## bare Ge(100), with buckled dimers (p(2×2)), Cl atom (bonded to Ge of the surface) of the adsorbed product of the step ZrCl4 → ZrCl3* + Cl*, coverage 0.78 per nm²
r2SCAN ΔSCF on r2SCAN+rVV10 geometries results
remark: its lab check passed, but had no case like this; the product may have lower forms
Cl 2p3/2 binding energy (referenced to the vacuum level of the adsorbate-free surface, calibrated to one measured line): 203.06 eV

## bare Rh(111), Cl atom (bonded to W; one of 2 alike) of intact adsorbed WCl6, coverage 1.01 per nm²
r2SCAN ΔSCF on r2SCAN+rVV10 geometries results
remark: its lab check passed, but had no case like this; at best metastable, as a reacted form is lower; a charge-transfer final state, so the main line may lie higher
E$_{B}$(Cl 2p3/2) (E$_{F}$ = 0, calibrated to one experimental line): 197.39 eV